Simulation summary

Calculations on Ga2PtZr in Cmcm, no. 63 with DFT (r2SCAN) yield a states at the Fermi level of 0.33 per eV per atom.
Calculations on GaIn2CeI6 in R3, no. 146 with r²SCAN+U yield an other spins edge below the valence band top of 0.01 eV and an other spins edge above the conduction band bottom of 0.89 eV.